Formula & Space group & System & Method & Remark & Result \\
\hline
ordered Cd$_{0.75}$Zn$_{0.25}$S & P$\bar{4}$m2 & In replacing Cd (In$_{\mathrm{Cd}}$) (site 2 of 2), sublattice concentration 1/12 & r²SCAN & - & theoretical largest energy gap near the Fermi level 1.508 eV; theoretical HOMO-LUMO energy gap ΔE$_{HL}$ 0.000 eV \\
K2CoSnO4 & I-4 & - & GGA-PBEsol & - & spin polarization near E$_F$ -90.38 %; largest local magnetic moment (spin contribution) 2.454 Bohr magnetons \\
manganese copper sulfide (MnCu$_4$S$_5$) & I$\bar{4}$ & (100) facet, film 8.1 angstroms in thickness & MACE-MPA-0 (machine-learned potential) & - & surface formation energy 0.4 J/m^2 \\
(11$\bar{2}$0) AlBN$_2$ surface & R3m & film 8.5 angstroms in thickness & vdW-DF-cx & doubtful: it includes the strain energy of another functional's geometry & surface formation energy 1.8 J/m^2 \\
AlIn$_3$NPAs$_2$ & Pmm2 & - & r²SCAN & - & excess enthalpy over a mechanical mixture of Pmm2 In$_4$NPAs$_2$ and Pmm2 Al$_4$NPAs$_2$ 25.51 meV atom⁻¹ \\
(100) intermetallic CoAu$_2$Zn$_5$ surface & I4/mmm & film 3.9 angstroms in thickness & LDA & doubtful: it includes the strain energy of another functional's geometry & surface formation energy 1.8 J/m^2 \\
(010) intermetallic WRuCu$_2$Al$_6$ surface & Amm2 & film 8.5 angstroms in thickness & HISS+SOC & - & E$_{vac}$ − E$_F$ 4.5 eV \\
Mg3Y3PtAgAl & P-6 & - & BEEF-vdW & - & mean atomic volume 23 Å³/atom \\